Simulation summary

r2SCAN+rVV10 predicts that RbAuPuSe₃ (Cmcm) has a c-axis hole effective mass of 0.77 m0 and a hole effective mass along the a axis of 3.6 m0.
r²SCAN gives ScAg₂Al (P6₃/mmc) a mean atoms-in-molecules (AIM) basin volume for Sc of 12.0 Å^3, a mean atoms-in-molecules (AIM) basin volume for Ag of 24.4 Å^3 and a mean atoms-in-molecules (AIM) basin volume for Al of 13.6 Å^3.
r2SCAN+rVV10 gives PuBr₃Cl (Imma) an EFG tensor eigenvalue V_zz for Cl of -7.10 ×10²¹ V/m², a quadrupole asymmetry parameter for chlorine of 0.34, a Cl quadrupolar coupling constant C_Q (absolute value) of 14.0 MHz and a highest-frequency Cl NQR line of 7.15 MHz.
r2SCAN+U+rVV10 gives TlAgFeCl₅ (C2/c) a d_NN(Fe–Cl) of 2.21 Å, a d_NN(Ag–Cl) of 2.43 Å and a d_NN(Tl–Cl) of 3.00 Å.
HSE gives AcSc(BO₃)₂ (R3̄) a calculated energy gap of 6.82 eV.
r²SCAN predicts that TiV₂Ni (P4mm) has an optical reflectivity R at 450 nm of 53 %, an optical reflectivity R at 550 nm of 56 %, an optical reflectivity R at 633 nm of 62 % and an optical reflectivity R at 650 nm of 62 %.
r²SCAN gives Ta₂Nb₃W₂ (C2/m) an EFG tensor eigenvalue V_zz for Ta of 2.52 ×10²¹ V/m², a quadrupole asymmetry parameter for tantalum of 0.74, a Ta quadrupolar coupling constant C_Q (absolute value) of 193 MHz, a highest-frequency Ta NQR line of 39.0 MHz, an EFG tensor eigenvalue V_zz for W of -5.42 ×10²¹ V/m² and a quadrupole asymmetry parameter for tungsten of 0.38.
r²SCAN gives Ag3AuIn (Pnma) an E_form of -0.07 eV/atom.